Calculated properties

Compound & Symmetry & Case & Method & Result \\
\hline
BaPtZn2Ge & I4mm & - & DFT-PBEsol & elastic constant C$_{33}$ 119.9 GPa; elastic constant C$_{44}$ 36.01 GPa; ħω_p (directional average) 4.372 eV; intraband plasma energy for polarisation parallel to the basal plane 4.111 eV; Drude plasma energy ħω_p along the c axis 4.851 eV; bulk resistivity × MFP, directional mean 17.56 10⁻¹⁶ Ω m² \\
ordered Sn$_{0.4}$Si$_{0.1}$Ge$_{0.5}$ & #160 & at 2 GPa & hybrid DFT (HSE06) & V/N 26.4 A^3/atom \\
Ga$_{2}$Al$_{4}$P$_{5}$As & #156 & - & GFN1-xTB (tight binding) & V/N 21.8 A^3/atom \\
Ir$_{4}$NiAu & #123 & - & MACE-MPA-0 (machine-learned potential) & compression modulus 264 GPa \\